Calculated properties

| Compound | Space group | Functional | Formation energy [eV/atom] |
|---|---|---|---|
| Pd5PbSi | R3m | SevenNet-l3i5 (machine-learned potential) | -0.32 |